Calculated properties

r2SCAN+rVV10 gives a top Co atom (originally bonded to 5 O) carrying 2 Cl and 2 NH3 (the surface has 2 H on its O atoms) on pristine CoO(100) surface (1.42 nm² slab cell) a Bader charge of the Co atom of 1.19 e, a total Bader charge of the ligands of -1.24 e, an outward displacement of the Co atom of 2.06 Å, a length of the Co atom's shortest bond to the surface of 1.94 Å and a number of the Co atom's remaining bonds to the surface of 1. CCSD(T)//ωB97X-D3(BJ) gives the gas-phase dissociative electron attachment e⁻ + SbH(NEtMe)2 → SbH(NEtMe)⁻ + NEtMe (remark: not checked against measurements) a thermochemical threshold energy at 0 K of 1.04 eV. r2SCAN on HSE06 geometries gives the Al<sub>Zr</sub>–Cl<sub>O</sub> complex in monoclinic zirconia (charge +1, spin 1/2, on the O site with 3 Zr at a mean 2.09 Å, about C1 symmetry, nucleus: O with 3 Zr at 2.06 to 2.15 Å, 2.73 Å from the atom with the most spin) (remark: this charge is never the stable one) a quadrupole coupling eQVzz/h of ¹⁷O of -0.40 MHz and a net spin on the atom (in its Voronoi cell) of 0.024 electrons. BEEF-vdW on rev-vdW-DF2 geometries predicts that an ordered monolayer of the carboxylic acid C12H24O2 (R-COOH → RCOO* + H*, R = undecyl, H* on a surface anion) on unpassivated (110) face of rutile-structured TiO<sub>2</sub> (2.61 molecules/nm², 1 per cell) (remark: this kind of calculation missed its lab check; sensitive to the slab's thickness; such changes were mostly too negative) has a change in work function on coating (the step in the vacuum level, with no band bending) of -1.38 eV. HSE06 on r2SCAN+rVV10 geometries predicts that non-polar orthorhombic (Pbcn) HfO2 with S on 1.56% of the anion sites (no applied stress or strain, modeled with a Hf<sub>32</sub>O<sub>63</sub>S cell) (remark: not checked against measurements) has a calculated band gap (counting any defect levels) of 5.39 eV. transition-state theory on RPBE with r2SCAN+rVV10's prefactor gives a single Co adatom on Ru(0001) with Pd in a quarter of its top layer (remark: not checked against measurements; the added element's arrangement is assumed) a rate per path of hopping in the easiest direction (25 °C) of 2.1 s⁻¹, a rate per path of hopping in the easiest direction (100 °C) of 580 s⁻¹, a rate per path of hopping in the easiest direction (250 °C) of 350000 s⁻¹ and a rate per path of hopping in the easiest direction (400 °C) of 1.2e+07 s⁻¹. r2SCAN with half a core hole gives an O atom (neighbours In at 2.09 Å (which has 5 O), Zn at 2.15 Å (4 O), Zn at 2.16 Å (5 O), In at 2.26 Å (6 O)) in amorphous InGaZnO_x (In/Ga/Zn molar ratio 5/1/6) (pristine structure from quench run 5, 1 eV line broadening, absolute energy scale set by the measured peak of ZnO) (remark: not checked against measurements; a learned potential made the glass) a peak cross-section of the O K-edge absorption (1st of 4 peaks) of 1.27 Mb, a peak cross-section of the O K-edge absorption (2nd of 4 peaks) of 0.79 Mb, a peak cross-section of the O K-edge absorption (3rd of 4 peaks) of 0.83 Mb and a peak cross-section of the O K-edge absorption (4th of 4 peaks) of 0.53 Mb. DFT-r2SCAN gives one additional Cl atom incorporated in an amorphous Ta<sub>50</sub>N<sub>32</sub>O<sub>18</sub> matrix (most stable position in a single cell, tantalum neighbors at 2.47, 2.55, 2.75 and 2.77 Å) (remark: a most stable site has a host atom moved to another place, and a lower one may have been missed; a learned potential made the glass) a vibrational frequency of Cl in the fixed host (lowest of three modes) of 216 cm⁻¹, a vibrational frequency of Cl in the fixed host (middle of three modes) of 257 cm⁻¹ and a vibrational frequency of Cl in the fixed host (highest of three modes) of 280 cm⁻¹. r2SCAN on HSE06 geometries predicts that the Hg<sub>Ge</sub> defect in diamond-cubic germanium (Fd-3m) (at the measured lattice, charge -1, spin 1/2, about Cs symmetry, nucleus: Ge with 4 Ge at 2.44 to 2.45 Å, 3.94 Å from the atom with the most spin) (remark: probably depends on the cell's size; sensitive to the k-mesh; the isotropic part lacks core polarization) has an isotropic ⁷³Ge hyperfine coupling a of -5.02 MHz and an axial ⁷³Ge hyperfine coupling b (A∥ = a + 2b) of -1.53 MHz. optB88-vdW//rev-vdW-DF2 gives the reaction MoH2Cp2* → MoH2(cyclo[CCHCHCHCH])(Cp)* + H* on Mo(110) precovered with 4.6 NH per nm² (slab cell with a surface area of 1.75 nm²) (remark: the same calculation in rev-vdW-DF2 missed its lab check on clean surfaces' barriers; an adsorbate's ring lies on the surface, and has nearly left its metal; the barrier may be too high, as the path starts above the reactants' lowest state) an activation barrier from the adsorbed reactant of 1.32 eV. DFT-PBEsol predicts that 3-atom gold cluster on the (111) surface of silicon, each top Si atom capped by one H (minimum-energy geometry found, adsorbate–surface reaction allowed) (remark: the same calculation in r2SCAN+rVV10 missed its lab check; it reacts with the surface, and a lower structure may well be missing) has a binding energy per atom against isolated adatoms (positive if bound) of 1.01 eV. DFT-r2SCAN predicts that S on a Cu site at the metastable structure of the coincident-site interface of θ-CuAl<sub>2</sub>(001) (Al termination) with WC-type TaN(0001) (Ta termination) (substituting for Cu 2.2 Å from the interface plane, one solute atom per 1.08 nm², matched at 3:15 surface cells, rotated by 15°, TaN strained by 0.1% and -3.7%) (remark: not checked against measurements; an idealized interface, with no sites tried inside the TaN; the clean interface may be only metastable; the solute relaxes over 1 Å off that site) has a segregation energy from its most stable form, off the lattice sites beside an empty Cu site, in bulk CuAl2 (negative if bound) of -1.26 eV. HSE06 on r2SCAN geometries gives an O atom (bonded to 1 In and 2 Ga at 1.83 to 2.24 Å) in amorphous InGaZnO_x (In/Ga/Zn molar ratio 2/3/1) (quenched structure 4, no defects) (remark: such values missed their lab check; a learned potential made the glass) a quadrupole coupling C_Q of ¹⁷O of 5.27 MHz. DFT-HSE06 predicts that an O monovacancy close to the am-SiO<sub>2</sub>/beta-Ga<sub>2</sub>O<sub>3</sub>(-201) heterointerface (5.8 Å into the amorphous SiO2 from interface 2, at a site bonded to 2 Si, Fermi level at the VBM of β-Ga2O3, against O2 molecules) (remark: one site in one model; not converged with the cell's size; not checked against measurements) has a formation energy (charge +2) of 0.55 eV and a formation energy (charge +1) of 4.09 eV. DFT-PBEsol predicts that the band of the Mo-N stretch of N bonded to two C and Mo (one mode per cell) at the reacting site after the step O-H* + Mo(NtBu)2(NMe2)2 → O-Mo(NtBu)2(NMe2)* + HNMe2 on OH-terminated α-cristobalite SiO<sub>2</sub>(101) with 4.9 single Si-OH groups per nm² (1.6 nm² per periodic cell) (remark: not checked against measurements; the product may have lower forms) has an infrared intensity (per cell, field normal to the surface) of 1.1 km/mol. vdW-DF2 predicts that CO on unpassivated TiC(100) (molecular adsorption, coverage 0.82 nm⁻²) (remark: the same calculation in r2SCAN+rVV10 missed its lab check) has an adsorption energy (negative if bound) of -1.22 eV.